tetragonal SiS2 in I-42d, +2.4% shear strain between [110] and [001]; PET-MAD-S 1.6 (machine-learned potential); energy difference ΔE with respect to the unstrained lattice 1.442 meV/atom; τ 0.853 GPa